We ran r2SCAN meta-GGA on hexagonal Ni2Rh3Y (P6/mmm) and found that its ε_2^inter(0.5 eV) is 106, its ε_2^inter(0.75 eV) is 68, its ε_2^inter(1 eV) is 61, its ε_2^inter(1.25 eV) is 41, its ε_2^inter(1.5 eV) is 33 and its ε_2^inter(2 eV) is 25. When Sr2P7I (P213) is calculated with r2SCAN+rVV10, the EFG V_zz (I) is -8.56 ×10²¹ V/m², the asymmetry parameter η of the I EFG tensor is 0.00, the magnitude of the I quadrupole coupling constant is 142 MHz and the frequency of the uppermost I NQR line is 42.7 MHz. We ran r2SCAN meta-GGA on tetragonal Ca3MgPd4 (P4/mmm) and found that its shear modulus is 24.8 GPa, its E-modulus is 66.3 GPa, its Poisson's ratio (μ) is 0.34, its density is 5.91 g/cm³, its bulk modulus is 67.1 GPa and its Ranganathan–Ostoja-Starzewski anisotropy index is 0.50. We ran r2SCAN+U on monoclinic CrMgMn3O8 (C2/m) and found that its depth of the other spin channel's band edge below the valence band maximum is 1.37 eV and its conduction band edge splitting ΔE_c between spin channels is 0.68 eV.